Crystal	System	Theory	Lattice constant a [Å]	Lattice constant c [Å]	Mean distance from the doped site to its 10 nearest neighbours [Å]	Change in volume per atom [%]
hexagonal MoSi₂	Br_Si, on 1 of 18 sublattice sites	r²SCAN	4.609	6.684	2.725	2.865